Computed values

Formula; Space group; Case; Theory; Remark; Result; experiment
LiNb6Cl19; Pmma; Se on Cl's site, site 4j at 0.15 0.5 0.93; DFT-HSE06; -; "transition level above valence band (0/-1) 1.17 eV; transition level below conduction band (0/-1) 0.51 eV"; -
In3GaP4; No. 215; neutral P monovacancy, P-rich; DFT-r2SCAN; -; "unrelaxed formation energy 3.48 eV; change of net moment 1 μB"; -
LiYbO2 (1 0 1) surface; No. 141; Li2O2 termination above Yb2O; DFT-r2SCAN; -; "outer atoms move out from slab middle (O) -0.10 Å; outer atoms move out from slab middle (Li) -0.32 Å"; -
Dy2AuAl6Si4 (0001) surface; No. 166; Al termination above Si; DFT-r2SCAN; -; outer atoms move out from slab middle (Al) -0.12 Å; -
MgGeN2; I-42d; interstitial H; r2SCAN with HSE06 band edges; -; "transition level above valence band (+1/-1) 3.11 eV; transition level below conduction band (+1/-1) 0.85 eV"; -
MgCdTe2; No. 26; Cd interstitial, in the growth that favours it most; r2SCAN+rVV10 with HSE06 band edges; further charges may be stable; "formation energy with Fermi level at valence band top (charge +2) -0.79 eV; formation energy with Fermi level at valence band top (charge +1) 0.17 eV; formation energy with Fermi level at valence band top (charge 0) 1.56 eV"; -
RhI2Cl; No. 12; -; r2SCAN+rVV10; -; "calculated least direct gap 1.18 eV; calculated band gap with spin-orbit coupling 1.03 eV"; -
wurtzite AlSb; No. 186; neutral Al monovacancy, Al-rich; r2SCAN+rVV10; -; defect formation energy 2.84 eV; -
W0.25Ta0.75S2; R3m; random alloy; r2SCAN+rVV10; -; volume 19.1 Å³/atom; -
SrAg5 (10-11) surface; No. 191; SrAg2 termination above Ag and, on the other side, Ag termination above Ag and Ag; DFT-r2SCAN; -; "mean surface energy 0.89 J/m²; mean tensile surface stress averaged over directions 0.8 N/m"; -
D023 ZrAl3 (1 0 1) surface; -; Al termination above Al, Al and Zr and, on the other side, Al termination above Al and Zr; DFT-r2SCAN; -; "mean surface energy 1.85 J/m²; mean tensile surface stress averaged over directions 1.6 N/m"; -
K2GeAs2; No. 72; As monovacancy; DD-RSH-CAM; -; "transition level above valence band (+2/+1) 0.22 eV; transition level below conduction band (+2/+1) 1.74 eV; transition level above valence band (+1/0) 0.88 eV; transition level below conduction band (+1/0) 1.08 eV; transition level above valence band (0/-1) 1.13 eV; transition level below conduction band (0/-1) 0.83 eV"; -
CsDyS4; No. 125; Cl at the S position; r2SCAN+rVV10 with HSE06 band edges; -; emission width at 300 K (electron capture at charge 0) 0.38 eV; -
PtP2S6; No. 5; -; r2SCAN+rVV10; -; "layer electron affinity 4.93 eV; layer thickness between outermost nuclei 3.14 Å; layer strain when freed 0.0 %; layer spacing in the crystal 6.44 Å; shortest contact between layers 3.77 Å"; -
C6H12CaMnO12 (1 1 -1) surface; No. 15; H (out of CaCH2O) termination above O, HO (out of H2O), H (out of H2O), CaCHO (out of CaCH2O) and HO, from the bulk band edges; r2SCAN+U+rVV10; -; electron affinity 2.58 eV; -
10H-ZnS; No. 186; P at the S position, site 2b at 1/3 2/3 0.88; r2SCAN with HSE06 band edges; -; "transition level above valence band (0/-1) 1.13 eV; transition level below conduction band (0/-1) 2.25 eV"; ZnS (phase not stated): defect level above the valence band 550 meV (for P, acceptor)